Simulation summary

1. Ni6In2BiSb (P-6m2), neutral In vacancy, 30-atom cell: mBEEF DOS within ~0.4 eV of EF 0.675 states/eV per atom
2. Ta2WGe6 (C222): r²SCAN+rVV10 DOS within ~0.4 eV of EF 0.292 states/eV per atom
3. Zr4V3N7 (R3m), S substituting for N (site 7 of 7), 14.3% S: r²SCAN+rVV10 (remark: doubtful: the cells may be in different spin or electronic states, so their differences needn't come from the stated change) DOS within ~0.4 eV of EF 0.541 states/eV per atom, total magnetization of the cell 5.465 μB
4. ScTiNi (Pnma), Zr substituting for Sc, 1 in 8: r²SCAN+SOC DOS within ~0.4 eV of EF 0.729 states/eV per atom
5. rhombohedral Sc2FeCo3 (R-3m), Ni at the Fe position (Ni(Fe)), 1 in every 4 substituted: BEEF-vdW DOS within ~0.4 eV of EF 1.059 states/eV per atom, electron spin polarization in an energy window around EF -43.47 %, total magnetization of the cell 16.33 μB, highest spin moment of any atom 2.210 μB
6. hexagonal Ti2TaZn6 (P6/mmm), neutral Ta-on-Zn antisite (Ta(Zn)), 27-atom simulation cell: r²SCAN+SOC DOS within ~0.4 eV of EF 0.637 states/eV per atom
7. tetragonal CuGa2Te4 (I-42m), neutral Cu-site vacancy (V(Cu)), 35-atom simulation cell: PBEsol DOS within ~0.4 eV of EF 0.375 states/eV per atom
8. trigonal Ir3Rh5Co8 (P3m1), Fe at the Co position (Fe(Co)) (site 8 of 8), dopant: Fe, 12.5%: LDA DOS within ~0.4 eV of EF 1.331 states/eV per atom, electron spin polarization in an energy window around EF -13.12 %, total magnetization of the cell 14.55 μB, highest spin moment of any atom 2.400 μB